Q: What does r²SCAN give for NaHf3SnB5 (space group P-3m1)?
A: The formation energy is -0.8 eV atom⁻¹.